When H2* on Al/Sc-terminated Al3Sc(111) precovered with 13.8 N*/nm² (surface cell area 1.16 nm²) is calculated with r2SCAN+rVV10//rev-vdW-DF2 (remark: the same calculation in rev-vdW-DF2 missed its lab check on clean surfaces; the surface itself rearranges; the layer rearranges into a lower form than its reference; the layer is metastable), the adsorption energy (negative if bound) is -0.08 eV.

When SrCp2 adsorbed on hydroxylated α-Al2O3(0001), with 15.3 bridging OH per nm² (molecular adsorption, coverage 0.73 nm⁻²) is calculated with RPBE-D3//r2SCAN+rVV10 (remark: not checked against measurements), the adsorption energy (negative if bound) is -1.72 eV.

We ran r2SCAN+rVV10//rev-vdW-DF2 on Ru(cymene)(tmm) adsorbed on Ru(0001) precovered with 7.5 O per nm² (1.59 nm² cell, cymene: p-cymene, tmm: trimethylenemethane) (remark: the same calculation in rev-vdW-DF2 missed its lab check on clean surfaces) and found that its adsorption energy (negative if bound) is -1.93 eV and its change in adsorption energy from the clean surface (positive if weaker) is 0.36 eV.

We ran r2SCAN+rVV10//rev-vdW-DF2 on PF3 adsorbate on Mo3Si(110), Si-terminated (remark: the same calculation in rev-vdW-DF2 missed its lab check) and found that its adsorption energy (negative if bound) is -1.68 eV and its formation energy (against HF(g), PH3(g) and H2(g)) is -3.08 eV.

When Rh(acac)(cod) adsorbed on Rh(111) precovered with 1.3 acac per nm² (1.57 nm² cell, acac: acetylacetonate, cod: 1,5-cyclooctadiene) is calculated with optB88-vdW//rev-vdW-DF2 (remark: the same calculation in rev-vdW-DF2 missed its lab check on clean surfaces), the adsorption energy (negative if bound) is -2.54 eV and the change in adsorption energy from the clean surface (positive if weaker) is 0.20 eV.

When MoF6 adsorbed on fluorinated rutile TiO2(110), with 5.2 terminal F and 5.2 bridging F per nm² (coverage 0.87 per nm², intact) is calculated with r2SCAN+rVV10 (remark: not checked against measurements; depends on the slab's thickness; the surface is metastable, as it has a lower form), the adsorption energy (negative if bound) is -0.34 eV.

When CoCp(CO)2 adsorbed on bare Ti(0001) (molecular adsorption, coverage 0.84 nm⁻²) is calculated with vdW-DF2 (remark: the same calculation in r2SCAN+rVV10 missed its lab check; partly dissociated, with a bond stretched by over 18%), the adsorption energy (negative if bound) is -5.56 eV.

We ran r2SCAN+rVV10//rev-vdW-DF2 on Al(acac)(CH3)2/Mo(321) (acac: acetylacetonate) (remark: the same calculation in rev-vdW-DF2 missed its lab check; some starts fell apart, so it may be short-lived) and found that its adsorption energy (negative if bound) is -4.12 eV and its formation energy (against Al(s), CH4(g), H2O(g) and H2(g)) is 1.25 eV.

We ran optB88-vdW//rev-vdW-DF2 on SiCl2 adsorbed on Si-terminated ZrSi2(021) (axes c < a < b) (remark: the same calculation in rev-vdW-DF2 missed its lab check) and found that its adsorption energy (negative if bound) is -2.27 eV and its formation energy (against HCl(g), SiH4(g) and H2(g)) is -2.53 eV.

When adsorbed CF2 on unpassivated Si(100) with a p(2×2) buckled-dimer reconstruction (molecular adsorption, coverage 0.85 nm⁻²) is calculated with RPA@PBEsol//r2SCAN+rVV10 (remark: not checked against measurements), the adsorption energy (negative if bound) is -2.12 eV.

We ran r2SCAN+rVV10 on Zr(NMe2)4 adsorbed on hydroxylated hexagonal La2O3(0001), with 10.0 OH per nm² (molecular adsorption, coverage 0.83 nm⁻²) (remark: not checked against measurements; one of several forms of this termination; the surface is metastable, as it has a lower form) and found that its adsorption energy (negative if bound) is -2.16 eV.

We ran ωB97M-V//r2SCAN+rVV10 on WF6 adsorbate on a hydroxylated monoclinic HfO2(001) surface with a bridging OH coverage of 7.6 per nm² (molecular adsorption, coverage 0.95 nm⁻²) (remark: not checked against measurements) and found that its adsorption energy (negative if bound) is -1.65 eV.

When adsorbed SOCl2 on alpha-cristobalite SiO2(101), 4.9 single SiOH/nm² (molecular adsorption, coverage 0.61 nm⁻²) is calculated with RPBE-D3//r2SCAN+rVV10 (remark: the same calculation in r2SCAN+rVV10 missed its lab check), the adsorption energy (negative if bound) is -0.39 eV.

When hydroxylated wurtzite ZnO(10-10) with 3.0 terminal OH, 3.0 bridging OH and 3.0 H2O per nm², with Cl2 adsorbed (molecular adsorption, coverage 0.75 nm⁻²) is calculated with r2SCAN+rVV10 (remark: not checked against measurements), the adsorption energy (negative if bound) is -0.51 eV.

We ran HSE06-D3//r2SCAN+rVV10 on acetic acid adsorbed on GaN(0001), with OH on three in four of the top Ga atoms and H2O on the rest (coverage 0.95 per nm², intact) (remark: not checked against measurements; the slab has an unscreened polarization field; the surface is metastable, as it has a lower form) and found that its adsorption energy (negative if bound) is -0.83 eV.

When atomic F adsorbed on Ir(211) precovered with 5.5 H per nm² (1.09 nm² cell) is calculated with RPBE//rev-vdW-DF2 (remark: the same calculation in rev-vdW-DF2 missed its lab check on clean surfaces), the adsorption energy (negative if bound) is -3.15 eV and the change in adsorption energy from the clean surface (positive if weaker) is 0.64 eV.

We ran HSE06-D3//r2SCAN+rVV10 on WF6 adsorbed on a freestanding MoS2 monolayer with one S vacancy per 16 top-layer S sites (molecular adsorption, coverage 0.72 nm⁻²) (remark: not checked against measurements) and found that its adsorption energy (negative if bound) is -0.51 eV.

When PF3 adsorbate on RuAl(100), Al-terminated is calculated with RPBE//rev-vdW-DF2 (remark: the same calculation in rev-vdW-DF2 missed its lab check; an adsorbate has partly split; some starts fell apart, so it may be short-lived), the adsorption energy (negative if bound) is -1.28 eV and the formation energy (against HF(g), PH3(g) and H2(g)) is -2.29 eV.

When iPrOH adsorbed on W(110), with half a layer of O in threefold hollows (2×1) (molecular adsorption, coverage 0.88 nm⁻²) is calculated with vdW-DF2 (remark: not checked against measurements), the adsorption energy (negative if bound) is -0.82 eV.

We ran rev-vdW-DF2 on chd adsorbed on Co(0001) (chd: 1,3-cyclohexadiene) (remark: this method missed its lab check) and found that its adsorption energy (negative if bound) is -1.77 eV and its formation energy (against CH4(g) and H2(g)) is 4.78 eV.

We ran optB88-vdW//rev-vdW-DF2 on CoF2 adsorbed on Co/Si-terminated CoSi(100) (remark: the same calculation in rev-vdW-DF2 missed its lab check; some starts fell apart, so it may be short-lived) and found that its adsorption energy (negative if bound) is -3.06 eV and its formation energy (against Co(s), HF(g) and H2(g)) is -0.82 eV.

When atomic O adsorbed on bare monoclinic ZrO2(-111) (coverage 0.75 per nm²) is calculated with RPA+rSE@PBEsol//r2SCAN+rVV10 (remark: not checked against measurements), the adsorption energy (negative if bound) is -2.67 eV.

When HBr adsorbed on Al-terminated Al3Ti(110) is calculated with RPBE//rev-vdW-DF2 (remark: the same calculation in rev-vdW-DF2 missed its lab check), the adsorption energy (negative if bound) is -0.01 eV.

We ran RPBE//rev-vdW-DF2 on adsorbed CO on the Ni-terminated (100) surface of δ-Ni2Si (axis convention b < a < c) (remark: the same calculation in rev-vdW-DF2 missed its lab check) and found that its adsorption energy (negative if bound) is -1.50 eV and its formation energy (against CH4(g), H2O(g) and H2(g)) is 1.21 eV.

We ran rev-vdW-DF2//r2SCAN+rVV10 on AlMe3 adsorbed on hydroxylated MgO(111), with 13.1 bridging OH per nm² (molecular adsorption, coverage 1.09 nm⁻²) (remark: not checked against measurements; counts from the monomer, though the vapour can be largely dimers) and found that its adsorption energy (negative if bound) is -1.47 eV.

We ran rev-vdW-DF2//r2SCAN+rVV10 on HfF4 on amorphous Si3N4 (4.3 NH2 and 4.3 NH per nm²) (molecular adsorption, coverage 0.86 nm⁻²) (remark: not checked against measurements; one small patch, and a learned potential made the glass; the surface is metastable, as it has a lower form) and found that its adsorption energy (negative if bound) is -1.89 eV.

We ran RPBE on the SiH2/CoSi2(111) adsorption system, bare substrate with Si-Co-Si trilayer termination (molecular adsorption, coverage 0.91 nm⁻²) (remark: not checked against measurements) and found that its adsorption energy (negative if bound) is -3.08 eV.

When adsorbed AlCl3 on clean InAs(110) (molecular adsorption, coverage 0.64 nm⁻²) is calculated with r2SCAN+rVV10 (remark: this method missed its lab check; counts from the monomer, though the vapour can be largely dimers), the adsorption energy (negative if bound) is -2.13 eV.

When SiMe3(OEt) adsorbed on bare α-MoO3(010) (molecular adsorption, coverage 0.77 nm⁻²) is calculated with HSE06-D3//r2SCAN+rVV10 (remark: not checked against measurements; the gap nearly closes, so it's sensitive to the cell and method; at best metastable, as a reacted form is lower in r2SCAN+rVV10), the adsorption energy (negative if bound) is -0.46 eV.

When the Si-terminated HfSi(210) slab with CH3CH2CH2CH3 adsorbed (bulk axes b < c < a) is calculated with optB88-vdW//rev-vdW-DF2 (remark: the same calculation in rev-vdW-DF2 missed its lab check), the adsorption energy (negative if bound) is -0.61 eV and the formation energy (against CH4(g) and H2(g)) is 1.34 eV.

When TiF4 adsorbed on Si0.5Ge0.5(100)-(2×1), with one H on each dimer atom (coverage 0.82 per nm², intact) is calculated with rev-vdW-DF2//r2SCAN+rVV10 (remark: not checked against measurements; one random arrangement of the alloy), the adsorption energy (negative if bound) is -0.25 eV.

We ran rev-vdW-DF2 on SiClF3 adsorbed on Si-terminated hexagonal MoSi2(10-11) (remark: this method missed its lab check) and found that its adsorption energy (negative if bound) is -0.28 eV and its formation energy (against HF(g), SiH4(g), HCl(g) and H2(g)) is -4.92 eV.